Calculated properties

Formula, Space group, System, Functional, Net spin moment of the cell [μB], Largest spin moment on one atom [μB]
Sr2YAsO6, R-3, "neutral interstitial lithium atom, 30-atom cell", r2SCAN+D3(BJ), 1, 0.240